| crystal | space group | case | functional | remark | segregation energy (on the site nearest the fault plane, negative if bound) [eV] | segregation energy (on the lowest site near the fault, negative if bound) [eV] |
|---|---|---|---|---|---|---|
| Nb | No. 229 | Pt replacing Nb at the peak of the γ-surface path for a 1/2[1-11] displacement on (110) | PBEsol on r2SCAN geometries | not checked against measurements | 0.296 | 0.056 |